Calculated properties

At the ωB97M-V/SMD//B3LYP-D4 level, the second transition state in the aqueous cleavage of the Si-N bond of Si(NH2)3-NHSi(NH2)3 (a cluster model of silicon nitride) by F⁻ (3 further explicit waters, etchant at 1 mol/L, associative path; at this point: H transfer) shows a Si-N Wiberg bond order (bond to the leaving group) of 0.48, an intrinsic atomic orbital charge on the central Si of 1.74 e and an intrinsic atomic orbital charge on the leaving N of -1.06 e.
According to ωB97M-V/SMD//B3LYP-D4, the fifth transition state in the aqueous cleavage of the Si-N bond of Si(NH2)2F-NHSiH3 (a cluster model of silicon nitride) by HF with H3PO4 (3 further explicit waters, etchant at 1 mol/L, its parts already together, associative path; at this point: Si-N breaks) has a Si-N Wiberg bond order (bond to the leaving group) of 0.07, an intrinsic atomic orbital charge on the central Si of 1.94 e and an intrinsic atomic orbital charge on the leaving N of -1.02 e.
According to ωB97M-V/SMD//B3LYP-D4, the second transition state in the aqueous cleavage of the Si-N bond of Si(NH2)2(OH)-NHSiH3 (a cluster model of silicon nitride) by HF with H3PO4 (3 further explicit waters, etchant at 1 mol/L, its parts already together, associative path; at this point: Si-O forms) has a Si-N Wiberg bond order (bond to the leaving group) of 0.76, an intrinsic atomic orbital charge on the central Si of 1.86 e, an intrinsic atomic orbital charge on the leaving N of -1.21 e and a Si-O Wiberg bond order (forming bond) of 0.04.
At the ωB97M-V/SMD//B3LYP-D4 level, transition state 1 of the Si(NH₂)₃-NHSiH₃ + OH⁻ reaction in water (Si-N cleavage, silicon nitride cluster model) (3 further explicit waters, etchant at 1 mol/L, associative path; at this point: Si-O forms) shows a Si-N Wiberg bond order (bond to the leaving group) of 0.73, an intrinsic atomic orbital charge on the central Si of 1.71 e, an intrinsic atomic orbital charge on the leaving N of -1.18 e and a Si-O Wiberg bond order (forming bond) of 0.17.
According to ωB97M-V/SMD//B3LYP-D4, the second transition state in the aqueous cleavage of the Si-N bond of Si(NH2)3-N(SiH3)2 (a cluster model of silicon nitride) by acid hydrolysis with H3O⁺ (3 further explicit waters, etchant at 1 mol/L, associative path; at this point: 3 H transfers) has a Si-N Wiberg bond order (bond to the leaving group) of 0.67, an intrinsic atomic orbital charge on the central Si of 1.71 e and an intrinsic atomic orbital charge on the leaving N of -1.33 e.
According to ωB97M-V/SMD//B3LYP-D4, the second transition state in the aqueous cleavage of the Si-N bond of Si(NHSiH3)(OSiH3)(OH)-NHSiH3 (a cluster model of silicon oxynitride) by HF (3 further explicit waters, etchant at 1 mol/L, associative path; at this point: Si-N breaks) has a Si-N Wiberg bond order (bond to the leaving group) of 0.16, an intrinsic atomic orbital charge on the central Si of 1.89 e and an intrinsic atomic orbital charge on the leaving N of -0.99 e.
According to ωB97M-V/SMD//B3LYP-D4, the third transition state in the aqueous cleavage of the Si-N bond of Si(NH2)2(OH)-NHSiH3 (a cluster model of silicon nitride) by HF with H3PO4 (3 further explicit waters, etchant at 1 mol/L, its parts already together, associative path; at this point: 2 H transfers) has a Si-N Wiberg bond order (bond to the leaving group) of 0.60, an intrinsic atomic orbital charge on the central Si of 1.80 e and an intrinsic atomic orbital charge on the leaving N of -1.15 e.
At the ωB97M-V/SMD//B3LYP-D4 level, the third intermediate in the aqueous cleavage of the Si-N bond of Si(NHSiH3)(NH2)2-NHSiH3 (a cluster model of silicon nitride) by water (helped by H3PO4) (3 further explicit waters, etchant at 1 mol/L, associative path; at this point: adduct) shows a Si-N Wiberg bond order (bond to the leaving group) of 0.70, an intrinsic atomic orbital charge on the central Si of 1.74 e, an intrinsic atomic orbital charge on the leaving N of -1.18 e and a Si-O Wiberg bond order (new bond) of 0.76.
At the ωB97M-V/SMD//B3LYP-D4 level, the first Si-N cleavage intermediate (silicon nitride cluster model Si(NH₂)₂F-NHSiH₃, etchant NH₃, aqueous) (3 further explicit waters, etchant at 1 mol/L, associative path; at this point: adduct) shows a Si-N Wiberg bond order (bond to the leaving group) of 0.72, an intrinsic atomic orbital charge on the central Si of 1.78 e, an intrinsic atomic orbital charge on the leaving N of -1.18 e and a Si-O Wiberg bond order (new bond) of 0.53.
At the ωB97M-V/SMD//B3LYP-D4 level, the first transition state in the aqueous cleavage of the Si-N bond of SiH(NH2)2-NHSiH3 (a cluster model of hydrogen-rich nitride or polysilazane) by water (helped by H3PO4) (3 further explicit waters, etchant at 1 mol/L, associative path; at this point: Si-O forms) shows a Si-N Wiberg bond order (bond to the leaving group) of 0.82, an intrinsic atomic orbital charge on the central Si of 1.49 e, an intrinsic atomic orbital charge on the leaving N of -1.18 e and a Si-O Wiberg bond order (forming bond) of 0.16.
According to ωB97M-V/SMD//B3LYP-D4, the third transition state in the aqueous cleavage of the Si-N bond of Si(NH2)2(OH)-NH2 (a cluster model of silicon nitride) by OH⁻ (3 further explicit waters, etchant at 1 mol/L, associative path; at this point: Si-N breaks) has a Si-N Wiberg bond order (bond to the leaving group) of 0.20, an intrinsic atomic orbital charge on the central Si of 1.79 e and an intrinsic atomic orbital charge on the leaving N of -0.81 e.
According to ωB97M-V/SMD//B3LYP-D4, the first intermediate in the aqueous cleavage of the Si-N bond of Si(NH2)2-NH in the ring Si(NH2)2NH(SiH2NH)2 (a cluster model of silicon nitride) by F⁻ (3 further explicit waters, etchant at 1 mol/L, associative path; at this point: adduct) has a Si-N Wiberg bond order (bond to the leaving group) of 0.72, an intrinsic atomic orbital charge on the central Si of 1.72 e, an intrinsic atomic orbital charge on the leaving N of -1.19 e and a Si-F Wiberg bond order (new bond) of 0.38.
At the ωB97M-V/SMD//B3LYP-D4 level, the second intermediate for Si-N bond breaking in Si3N4 wet etching by aqueous HF (cluster model Si(NH₂)₂F-NHSiH₃) (6 further explicit waters, etchant at 1 mol/L, associative path; at this point: adduct) shows a Si-N Wiberg bond order (bond to the leaving group) of 0.65, an intrinsic atomic orbital charge on the central Si of 1.82 e, an intrinsic atomic orbital charge on the leaving N of -1.20 e and a Si-O Wiberg bond order (new bond) of 0.39.
According to ωB97M-V/SMD//B3LYP-D4, the first intermediate in the aqueous cleavage of the Si-N bond of Si(NHSiH3)2(OH)-NHSiH3 (a cluster model of silicon nitride) by H3PO4 with H3O⁺ (3 further explicit waters, etchant at 1 mol/L, its parts already together, associative path; at this point: adduct) has a Si-N Wiberg bond order (bond to the leaving group) of 0.81, an intrinsic atomic orbital charge on the central Si of 1.75 e and an intrinsic atomic orbital charge on the leaving N of -1.17 e.
At the ωB97M-V/SMD//B3LYP-D4 level, Si(OH)₃-NH₂ (silicon nitride cluster model) + H2O at the first intermediate of NH₃-assisted Si-N cleavage in aqueous solution (3 further explicit waters, etchant at 1 mol/L, associative path; at this point: adduct) shows a Si-N Wiberg bond order (bond to the leaving group) of 0.37, an intrinsic atomic orbital charge on the central Si of 1.83 e and an intrinsic atomic orbital charge on the leaving N of -0.76 e.
At the ωB97M-V/SMD//B3LYP-D4 level, the second activated complex formed as H₃PO₄ breaks the Si–N bond of SiF₃–NH₂ (a cluster mimicking silicon nitride) in aqueous medium (3 further explicit waters, etchant at 1 mol/L, associative path; at this point: H transfer) shows a Si-N Wiberg bond order (bond to the leaving group) of 0.66, an intrinsic atomic orbital charge on the central Si of 2.01 e and an intrinsic atomic orbital charge on the leaving N of -0.93 e.